GAM predicts that the Sc₂S₂Se (100) surface (Immm, no. 71) (slab thickness = 14.9 Å) has an ionization potential of 5.13 eV.

PBEsol gives a W-on-vanadium substitution in NbVP (P31m, no. 157) (sublattice concentration 1/9) a substitution energy of 1.01 eV.

optB88-vdW predicts that the PdRhSe₃ (101̄0) surface (R3̄, no. 148) (slab thickness = 5.5 Å) has a theoretical band gap of 0.00 eV.

r2SCAN predicts that a neutral Au vacancy (site 1 of 4) in Pt2PdAu9 (P4/mmm) (24-atom cell) has a density of states within about 0.4 eV of the Fermi level of 0.433 states/eV per atom.

SevenNet-0 (machine-learned potential) gives an Y-on-Sc substitution (site 2 of 2) in ScAl₂N₃ (Cm, no. 8) (sublattice concentration 1/6) a substitution energy of 1.17 eV.

r2SCAN+rVV10 gives a neutral vacant H site (site 4 of 4) in H₄MnPO₅F (P1̄, no. 2) (24-atom supercell) a net spin moment of the cell of 9 μB and a largest spin moment on one atom of 4.395 μB.

r2SCAN gives a Na-on-Pt substitution in PtCu₃ (Pm3̄m, no. 221) (25% Na substitution) a lattice constant a of 3.709 Å, a mean distance from the doped site to its 12 nearest neighbours of 2.657 Å and a change in volume per atom of 1.624 %.

HSE06 predicts that the Ba₂SrAl₂As₄ (010) surface (C2/m, no. 12) (slab thickness = 4.2 Å) has an electron affinity of 1.89 eV.